DFT results

Q: What does r²SCAN give for Ga₂BP₃ [Cmc2₁] (uniaxial strain ∥ [010]: +1.5%)?
A: The lattice constant a is 10.85 Å, the lattice constant b is 6.373 Å, the lattice constant c is 5.943 Å, the density is 3.932 g/cm³, the mean distance to the nearest neighbour is 2.112 Å and the shortest distance from P to its first shell of neighbours is 1.989 Å.

Task: estimate the HSE06 result for SbB₃N₄ [P4̄m2].
Answer: volume 8.1 Å³ per atom

Task: estimate the PBEsol result for 6H-SiC [P63mc] (-0.5% biaxial strain in the (10-10) plane).
Answer: energy relative to the unstrained cell 0.891 meV/atom and mean in-plane stress, positive in tension -2.783 GPa

Q: What does r²SCAN give for ZrSnPt₆ [Fm3̄m]?
A: The density of states within about 0.4 eV of the Fermi level is 0.259 states/eV per atom, the shear modulus (Hill average) is 85.98 GPa, the Young's modulus (Hill average) is 229.6 GPa, the highest zone-centre vibration of the computed cell is 179.8 cm⁻¹, the energy of mixing from ZrPt3 and SnPt3 in the Pm-3m structure is 32.73 meV/atom and the Poisson's ratio (Hill average) is 0.335.